rhombohedral Ir<sub>2</sub>CoZn in R3m, (11-20)-oriented surface, 5.4 Å film by GGA-PBEsol -> D(E) averaged from about 0.2 eV below to about 0.2 eV above E<sub>F</sub> 1.190 states/eV per atom, spin polarisation of the electronic states near the Fermi level -15.66 %, maximum atom-resolved spin moment 1.827 Bohr magnetons
tetragonal BaIr<sub>8</sub>P<sub>4</sub> in I4/m, (110)-oriented surface, 7.3 Å film by r²SCAN -> D(E) averaged from about 0.2 eV below to about 0.2 eV above E<sub>F</sub> 0.397 states/eV per atom
U2Co3Si in P63/mmc, (10-10) surface, 13.1 Å film by GGA-PBEsol -> D(E) averaged from about 0.2 eV below to about 0.2 eV above E<sub>F</sub> 1.660 states/eV per atom, spin polarisation of the electronic states near the Fermi level 10.19 %, maximum atom-resolved spin moment 1.269 Bohr magnetons
tetragonal MgNi<sub>2</sub>Ga in P4/mmm by MS-PBEl -> D(E) averaged from about 0.2 eV below to about 0.2 eV above E<sub>F</sub> 0.568 states/eV per atom, avg. Fermi velocity v<sub>F</sub> 4.789 10⁵ m/s
orthorhombic LaNi<sub>2</sub>Al<sub>5</sub> in Immm, (010)-oriented surface, 7.0 Å film by HSE12s+SOC -> D(E) averaged from about 0.2 eV below to about 0.2 eV above E<sub>F</sub> 0.467 states/eV per atom
orthorhombic La<sub>2</sub>PdCu in Amm2, (010)-oriented surface, 3.9 Å film by vdW-DF-cx -> D(E) averaged from about 0.2 eV below to about 0.2 eV above E<sub>F</sub> 1.197 states/eV per atom
orthorhombic ZrNi<sub>5</sub>B<sub>2</sub> in Immm, (100)-oriented surface, 6.7 Å film by r²SCAN -> D(E) averaged from about 0.2 eV below to about 0.2 eV above E<sub>F</sub> 0.551 states/eV per atom
ZrTa2Fe3 in P4/mmm by mTASK -> D(E) averaged from about 0.2 eV below to about 0.2 eV above E<sub>F</sub> 0.580 states/eV per atom, spin polarisation of the electronic states near the Fermi level -4.54 %, maximum atom-resolved spin moment 2.474 Bohr magnetons
monoclinic SnTe<sub>5</sub> in P2/m, (100)-oriented surface, 11.0 Å film by optB86b-vdW -> D(E) averaged from about 0.2 eV below to about 0.2 eV above E<sub>F</sub> 0.713 states/eV per atom
tetragonal WCo<sub>3</sub> in I4/mmm by optPBE-vdW -> D(E) averaged from about 0.2 eV below to about 0.2 eV above E<sub>F</sub> 1.002 states/eV per atom, spin polarisation of the electronic states near the Fermi level 3.91 %, maximum atom-resolved spin moment 0.147 Bohr magnetons
TaCrAlC in P63mc by mBEEF (remark: doubtful: the cells may be in different spin or electronic states, so their differences needn't come from the stated change) -> D(E) averaged from about 0.2 eV below to about 0.2 eV above E<sub>F</sub> 0.468 states/eV per atom
Ni2Ga2Al, (11-20) film, about 8 Å thick (on the ordered crystal's own axes), with Sn for the outermost Al by GGA-PBEsol -> D(E) averaged from about 0.2 eV below to about 0.2 eV above E<sub>F</sub> 0.420 states/eV per atom
Sc<sub>7</sub>Rh<sub>2</sub>Se<sub>2</sub>, (010) surface slab, about 14 Å thick (on the ordered crystal's own axes), with Ru for the outermost Rh by GGA-PBEsol -> D(E) averaged from about 0.2 eV below to about 0.2 eV above E<sub>F</sub> 0.875 states/eV per atom
hexagonal Sc<sub>2</sub>Co<sub>3</sub>Si in P6<sub>3</sub>/mmc, (10-10)-oriented surface, 12.9 Å film by HISS -> D(E) averaged from about 0.2 eV below to about 0.2 eV above E<sub>F</sub> 0.519 states/eV per atom
monoclinic HfSnS<sub>2</sub>Te<sub>2</sub> in P2/m, two-dimensional structure, 2 layers by r2SCAN+rVV10 -> D(E) averaged from about 0.2 eV below to about 0.2 eV above E<sub>F</sub> 0.140 states/eV per atom
ScAuCuGa in F-43m, (110) surface, 8.9 Å film by HSE -> D(E) averaged from about 0.2 eV below to about 0.2 eV above E<sub>F</sub> 0.304 states/eV per atom
RhPtPd<sub>4</sub>, (001) surface slab, about 13 Å thick (on the ordered crystal's own axes), with Cu for the outermost Pd by r²SCAN -> D(E) averaged from about 0.2 eV below to about 0.2 eV above E<sub>F</sub> 1.099 states/eV per atom, spin polarisation of the electronic states near the Fermi level -52.88 %, maximum atom-resolved spin moment 1.453 Bohr magnetons
cubic TiMnRuAl in F-43m, (110)-oriented surface, 8.4 Å film by GGA-PBEsol -> D(E) averaged from about 0.2 eV below to about 0.2 eV above E<sub>F</sub> 0.903 states/eV per atom, spin polarisation of the electronic states near the Fermi level -38.67 %, maximum atom-resolved spin moment 3.279 Bohr magnetons
tetragonal IrPtSn<sub>4</sub> in P4/mmm, (101)-oriented surface, 14.8 Å film by r²SCAN -> D(E) averaged from about 0.2 eV below to about 0.2 eV above E<sub>F</sub> 0.272 states/eV per atom
rhombohedral nickel selenide in R-3m, two-dimensional structure, 2 layers by r²SCAN -> D(E) averaged from about 0.2 eV below to about 0.2 eV above E<sub>F</sub> 0.760 states/eV per atom
MgLaPd in P-62m by GGA-PBEsol -> D(E) averaged from about 0.2 eV below to about 0.2 eV above E<sub>F</sub> 0.709 states/eV per atom
tetragonal ScPd<sub>7</sub>As<sub>2</sub> in I4/mmm, (100)-oriented surface, 8.0 Å film by HSE -> D(E) averaged from about 0.2 eV below to about 0.2 eV above E<sub>F</sub> 0.311 states/eV per atom
orthorhombic Ru<sub>2</sub>Co<sub>2</sub>NiAl<sub>5</sub> in Amm2 by GGA-PBEsol -> D(E) averaged from about 0.2 eV below to about 0.2 eV above E<sub>F</sub> 0.360 states/eV per atom, VRH shear modulus G 119.2 GPa, polycrystalline Young's modulus (Hill) 297.6 GPa, maximum atom-resolved spin moment 0.095 Bohr magnetons, ν<sub>H</sub> 0.248, v<sub>L</sub> (polycrystal) 7.132 km/s
Ti5TaCo6, (010) film, about 12 Å thick ({110} on the underlying cubic axes), with Pt for the outermost Co by HSE -> D(E) averaged from about 0.2 eV below to about 0.2 eV above E<sub>F</sub> 0.384 states/eV per atom, spin polarisation of the electronic states near the Fermi level 52.57 %, maximum atom-resolved spin moment 1.788 Bohr magnetons
FeCoPI in Pmm2, sheet, 1 layer by GGA-PBEsol -> D(E) averaged from about 0.2 eV below to about 0.2 eV above E<sub>F</sub> 0.645 states/eV per atom
tetragonal YScAs in P4/nmm, (100)-oriented surface, 12.2 Å film by r2SCAN+SOC -> D(E) averaged from about 0.2 eV below to about 0.2 eV above E<sub>F</sub> 0.968 states/eV per atom
tetragonal CrRh<sub>8</sub> in I4/mmm by mBEEF -> D(E) averaged from about 0.2 eV below to about 0.2 eV above E<sub>F</sub> 0.948 states/eV per atom
rhombohedral GeSi<sub>6</sub>C in R3m, (11-20)-oriented surface, 5.5 Å film by BLYP (remark: doubtful) -> D(E) averaged from about 0.2 eV below to about 0.2 eV above E<sub>F</sub> 0.283 states/eV per atom
tetragonal Sc<sub>2</sub>ZnAl<sub>2</sub> in P4/mbm, (100)-oriented surface, 6.5 Å film by HSE -> D(E) averaged from about 0.2 eV below to about 0.2 eV above E<sub>F</sub> 0.610 states/eV per atom
tetragonal CaLa<sub>4</sub>Au<sub>5</sub> in P4/mmm by mTASK -> D(E) averaged from about 0.2 eV below to about 0.2 eV above E<sub>F</sub> 0.606 states/eV per atom
hexagonal ScRuIn in P-62m, (10-10)-oriented surface, 4.4 Å film by HSE -> D(E) averaged from about 0.2 eV below to about 0.2 eV above E<sub>F</sub> 0.515 states/eV per atom
hcp calcium, (0001)-oriented surface, 9.6 Å film by optB86b-vdW (remark: doubtful) -> D(E) averaged from about 0.2 eV below to about 0.2 eV above E<sub>F</sub> 1.630 states/eV per atom